First-principles data

Calculations on MoCl5 adsorbed on a full inhibitor layer of HCOOH (bound by HCOOH + OH* → CHO2* + H2O; 4.1 per nm²) on a-SiO2 slab with 4.1 surface OH per nm² (1.45 nm² cell) with r2SCAN+rVV10 (remark: not checked against measurements; one patch of a glass that a learned potential made; the slab has a lower form) yield a molecular ΔE_ads (negative for binding) of -0.96 eV.